Simulation summary

We ran DFT-PBEsol on ZnCd$_3$SeTe$_3$ [R3m, no. 160] and found that its E$_f$ is -0.39 eV atom⁻¹.
When Na$_4$ZnAsP [R3m, no. 160] is calculated with DFT-PBEsol, the electron band mass is 0.18 m_0.
We ran DFT-PBEsol on Zr$_3$Nb$_5$Pd$_2$ [Amm2, no. 38] and found that its mean atomic volume is 18.0 Å³ per atom.
We ran DFT-PBEsol on Ag$_2$Au [I4/mmm, no. 139] ((001) plane strained biaxially by +2%) and found that its mean atomic volume is 16.8 Å³ per atom.
We ran optB88-vdW on HgGaBr$_4$ [P$\bar{1}$, no. 2] (at 6 GPa) and found that its mean atomic volume is 25.8 Å³ per atom.
We ran rev-vdW-DF2 on CdPb2As2 [R-3m] and found that its computed E$_g$ is 0.00 eV.
When TiAgCuSn [F$\bar{4}$3m, no. 216] (in the TiRhCuSn lattice) is calculated with optB88-vdW (remark: doubtful), the D(E) averaged from about 0.2 eV below to about 0.2 eV above E$_F$ is 0.857 states/eV per atom, the Fermi velocity averaged over the Fermi surface is 2.515 10⁵ m/s and the maximum spin magnetic moment on a single atom is 0.000 μ_B.
When Pb$_2$SiS$_4$ [P2$_1$/m, no. 11] is calculated with DFT-PBEsol, the E$_f$ is -0.64 eV atom⁻¹.
We ran DFT-PBEsol on Ga4AlP5 [R3m] and found that its lowest optical phonon frequency at Γ (imaginary shown as negative) is 56.09 cm-1, its average high-frequency dielectric constant is 10.14, its direction-averaged lattice contribution to the thermal conductivity at 300 K is 53.60 W/m·K, its in-plane (⊥ c) lattice thermal conductivity at 300 K is 60.76 W/m·K, its orientation-averaged phonon thermal conductivity at 300 K for isotopically pure material is 56.12 W/m·K and its long-wavelength refractive index n$_∞$ averaged over polarisation directions is 3.185.
When Ba$_2$FeO$_3$ [Immm, no. 71] is calculated with HISS (remark: doubtful), the computed E$_g$ is 1.78 eV.
When Ca$_2$LaNbO$_6$ [C2/m, no. 12] is calculated with MACE-MPA-0 (machine-learned potential), the mean atomic volume is 14.7 Å³ per atom.
We ran r2SCAN+D3(BJ) on Hf$_2$TaVS$_4$Se$_4$ [C2/m, no. 12] and found that its lattice parameter along the a axis is 12.04 Å, its unit-cell parameter b is 7.164 Å, its unit-cell parameter c is 8.586 Å, its density is 6.416 g/cc, its mean nearest-neighbour (NN) spacing is 2.507 Å and its conventional unit cell angle β is 133.8 deg.
We ran LAK on Al8In [I4/mmm] (remark: doubtful) and found that its D(E) averaged from about 0.2 eV below to about 0.2 eV above E$_F$ is 0.347 states/eV per atom.
When ordered Mg$_{0.25}$Hg$_{0.75}$Te [P$\bar{4}$m2, no. 115] is calculated with revTPSS (remark: doubtful: the gap is so narrow that the bands may be crossed or inverted), the computed lowest direct bandgap is 0.057 eV.
We ran HSEsol on Al4N3As [Pmm2] and found that its mean atomic volume is 12.4 Å³ per atom.
We ran MS-B86bl on Ba$_2$As [I4/mmm, no. 139] and found that its D(E) averaged from about 0.2 eV below to about 0.2 eV above E$_F$ is 0.546 states/eV per atom.
We ran DFT-HSE06 on PbCdSnS$_3$ [P3m1, no. 156] ((0001) plane strained biaxially by +1.5%) and found that its lattice parameter along the a axis is 4.133 Å, its unit-cell parameter c is 9.777 Å, its density is 6.138 g/cc, its mean nearest-neighbour (NN) spacing is 2.853 Å, its shortest bond length from S to its first coordination sphere is 2.767 Å and its longest S–neighbour distance in the first coordination sphere is 2.997 Å.
We ran LAK on WMoSi2 [P4mm] and found that its D(E) averaged from about 0.2 eV below to about 0.2 eV above E$_F$ is 0.294 states/eV per atom and its Fermi velocity averaged over the Fermi surface is 4.300 10⁵ m/s.
When CdAl$_4$N$_4$Te [R3m, no. 160] is calculated with DFT-r2SCAN, the density is 4.665 g/cc, the mean nearest-neighbour (NN) spacing is 2.005 Å, the lattice parameter along the a axis is 3.123 Å, the unit-cell parameter c is 51.08 Å and the mean distance d$_{avg}$ of the 4 nearest atoms from the N site is 1.921 Å.
When Mo$_3$Ru$_4$Al [Cmmm, no. 65] (in the Ta$_3$Ru$_4$Al lattice) is calculated with HSE12, the D(E) averaged from about 0.2 eV below to about 0.2 eV above E$_F$ is 0.675 states/eV per atom.
We ran DFT-PBEsol on Ir$_2$PdAl$_3$ [P4/mmm, no. 123] and found that its E$_f$ is -0.92 eV atom⁻¹.
When tetragonal LaVO$_4$ [I4$_1$/amd, no. 141] is calculated with DFT-r2SCAN, the Voigt–Reuss–Hill shear modulus is 35.55 GPa, the VRH-averaged elastic modulus E is 96.78 GPa, the elastic tensor component C$_{11}$ is 200.4 GPa, the elastic tensor component C$_{12}$ is 36.49 GPa, the elastic tensor component C$_{13}$ is 78.66 GPa and the elastic tensor component C$_{33}$ is 293.9 GPa.
We ran DFT-PBEsol on TaNbMo$_2$P$_4$ [Amm2, no. 38] and found that its E$_f$ is -0.90 eV atom⁻¹.
When inverse spinel Cd$_2$SnO$_4$ [Imma, no. 74] is calculated with DFT-PBEsol, the computed lowest direct bandgap is 0.273 eV.
When Ga$_3$BN$_3$As [P3m1, no. 156] is calculated with DFT-HSE06 (remark: without LO-TO splitting), the highest Γ-point phonon frequency is 937 cm-1.
We ran PBEsol+SOC on Rb$_3$TaSe$_2$Po$_2$ [Fmm2, no. 42] and found that its computed E$_g$ is 1.11 eV.
We ran SCAN on CdNi$_2$Si$_2$ [I4/mmm, no. 139] (remark: doubtful: it includes the strain energy of another functional's geometry) and found that its E$_f$ is -0.15 eV atom⁻¹.
When Li$_3$CuCl$_4$ [R3m, no. 160] is calculated with DFT-HSE06, the mean atomic volume is 20.4 Å³ per atom.
We ran DFT-r2SCAN on InB$_3$As$_4$ [R3m, no. 160] (at 10 GPa) and found that its lowest optical phonon frequency at Γ (imaginary shown as negative) is 27.73 cm-1.
When CdZn$_3$Hg$_2$S$_5$Se [Cm, no. 8] ((001) plane strained biaxially by +2.4%) is calculated with PET-MAD-S 1.6+D3(BJ) (machine-learned potential), the mean atomic volume is 23.2 Å³ per atom.
When Sc$_2$Zr$_2$BiSb [I4mm, no. 107] is calculated with DFT-PBEsol, the E$_f$ is -0.68 eV atom⁻¹.
We ran DFT-PBEsol on BaPdGe$_2$ [R$\bar{3}$m, no. 166] and found that its Debye temperature Θ$_D$ from the average sound velocity is 223.7 K.